With TM, we obtain for LaRb3Cl6 [No. 12] (remark: doubtful: it includes the strain energy of another functional's geometry) a formation energy of -2.25 eV/atom.